Simulation summary

the mercury phosphide HgP (space group R$\bar{3}$m, no. 166) was studied in DFT-r2SCAN, where its K$_0$ equals 27 GPa.
Within r²SCAN+rVV10, the (10$\bar{1}$1) face of strontium bismuth oxide SrBi$_2$O$_6$ (space group P$\bar{3}$1m, no. 162) is found to have a specific surface energy of 0.92 J m-2.
Ba$_2$SiSe$_3$S (space group P2$_1$, no. 4) was studied in the RPA on formation and cohesion (on r²SCAN's orbitals), where its RPA energy of formation ΔE$_f$ equals -1.76 eV atom⁻¹ and its RPA atomization energy per atom equals 4.32 eV atom⁻¹.
the rubidium sodium lead oxide RbNaPbO$_3$ (space group C2/c, no. 15) was studied in HSEsol, where its calculated bandgap energy equals 2.78 eV.
the Dy-Mn-Sn compound DyMn$_6$Sn$_6$ (space group P6/mmm, no. 191) was studied in DFT-r2SCAN, where its D$_{calc}$ equals 7.98 g/cm^3, its formation energy with respect to competing phases equals 4 meV atom⁻¹ and its DOS at E$_F$ equals 0.53 per eV per atom.
Within DFT-HSE06, Be$_2$SnSiP$_4$ (space group I$\bar{4}$, no. 82) is found to have a ΔH$_f$ of -0.36 eV atom⁻¹.
The (001) face of lithium gold sulfide LiAuS (space group Fddd, no. 70) was studied in DFT-r2SCAN (remark: perhaps lowered by a distortion), where its specific surface energy equals 0.52 J m-2.
the thallium chromium sulfide TlCr$_3$S$_5$ (space group C2/m, no. 12) was studied in r²SCANh, where its r2SCANh band gap equals 1.56 eV and its r²SCANh direct–fundamental gap difference equals 0.34 eV.